## A15 Nb3Au
revTPSS results
density of states within about 0.4 eV of the Fermi level: 1.178 states/eV per atom

## Ba2PtPdGa6 (R-3m)
PBEsol results
density of states within about 0.4 eV of the Fermi level: 0.295 states/eV per atom

## SnGeSi4 (P-3m1)
rev-vdW-DF2 results
density of states within about 0.4 eV of the Fermi level: 0.099 states/eV per atom

## BaMgIn3 (No. 119)
r2SCAN+D3(BJ) results
density of states within about 0.4 eV of the Fermi level: 0.294 states/eV per atom

## FeIr4Al3 (No. 123), neutral aluminum vacancy (V_{Al}) (site 3 of 3), 32-atom cell
rVV10 results
density of states within about 0.4 eV of the Fermi level: 0.388 states/eV per atom
spin polarisation near the Fermi level: -25.45 %
net spin moment of the cell: 17.21 μB
largest spin moment on one atom: 3.178 μB

## Y3Fe4Si4 (No. 217)
PBEsol results
density of states within about 0.4 eV of the Fermi level: 0.860 states/eV per atom

## Ti2Ir6B (No. 225)
LDA results
density of states within about 0.4 eV of the Fermi level: 0.396 states/eV per atom

## La2PtNi4Sb3 (C222), As substituting for Sb (5-fold site), 1 in 9
SOGGA results
density of states within about 0.4 eV of the Fermi level: 0.739 states/eV per atom

## Pt (No. 139)
PBEsol results
density of states within about 0.4 eV of the Fermi level: 1.056 states/eV per atom

## Mg3IrCu2 (No. 164)
HSEsol results
density of states within about 0.4 eV of the Fermi level: 0.256 states/eV per atom

## SrCa3Rh (No. 2), neutral calcium vacancy (V_{Ca}) (10-fold site), 30-atom cell
r2SCAN+SOC results
density of states within about 0.4 eV of the Fermi level: 0.660 states/eV per atom

## Y3TiFe8 (No. 8), aluminum substitutional on iron (Al_{Fe}) (site 2 of 4), 1 in 24
PBEsol results
remark: doubtful
density of states within about 0.4 eV of the Fermi level: 0.931 states/eV per atom
spin polarisation near the Fermi level: -12.31 %
net spin moment of the cell: 32.24 μB
largest spin moment on one atom: 1.841 μB

## MgYSn2 (I-42m), neutral Mg interstitial, 32-atom cell
TM results
density of states within about 0.4 eV of the Fermi level: 0.310 states/eV per atom

## Au2CuSn3 (No. 149), neutral antisite copper on the gold sublattice (Cu_{Au}) (next to 2 Cu and 6 Sn), 36-atom cell
r2SCAN+SOC results
density of states within about 0.4 eV of the Fermi level: 0.361 states/eV per atom

## Ca3Zn2Ga9 (C2/m)
r2SCAN+SOC results
density of states within about 0.4 eV of the Fermi level: 0.312 states/eV per atom

## YHfZn2 (P4/mmm), Hg substituting for Zn, 1 in 16
HSE06 results
density of states within about 0.4 eV of the Fermi level: 0.475 states/eV per atom

## Ta4W3Mo (Pmmm), neutral Ta vacancy (next to 8 W), 32-atom cell
HSE06 results
remark: doubtful: the average over energy may be far from the value at the Fermi level itself, and can even change the other way
density of states within about 0.4 eV of the Fermi level: 0.660 states/eV per atom

## YbCoIn5 (No. 123), tin substitutional on indium (Sn_{In}) (12-fold site), 1 in 20
PBEsol results
remark: doubtful: the average over energy may be far from the value at the Fermi level itself, and can even change the other way
density of states within about 0.4 eV of the Fermi level: 1.285 states/eV per atom

## SrFeRhAs2 (I-4m2), Sn substituting for As, 25% Sn
optB88-vdW results
density of states within about 0.4 eV of the Fermi level: 0.674 states/eV per atom

## Nb2MoAlC2 (P3m1)
r2SCAN+SOC results
density of states within about 0.4 eV of the Fermi level: 0.459 states/eV per atom

## NbNi14Zn (No. 123)
r2SCAN results
density of states within about 0.4 eV of the Fermi level: 0.968 states/eV per atom
spin polarisation near the Fermi level: -66.52 %
largest spin moment on one atom: 0.984 μB

## MgNi2In4 (No. 166), cobalt substitutional on nickel (Co_{Ni}), 1 in 8
PBEsol results
density of states within about 0.4 eV of the Fermi level: 0.522 states/eV per atom

## PtNiSi (P4/nmm)
r2SCAN+SOC results
density of states within about 0.4 eV of the Fermi level: 0.165 states/eV per atom

## Tb4PtGa12 (Im-3m)
r2SCAN results
density of states within about 0.4 eV of the Fermi level: 0.887 states/eV per atom
spin polarisation near the Fermi level: -77.14 %
largest spin moment on one atom: 6.000 μB